When Si_Hf defect near the interface between amorphous HfO2 and the amorphous In3GaZn2O8 beneath it (6.2 Å into the amorphous HfO2 from interface 1, at a site bonded to 6 O) is calculated with r²SCAN (remark: one site in one model; shallow levels aren't counted), the stable charge state across the a-In3GaZn2O8 band gap is 0.00 e.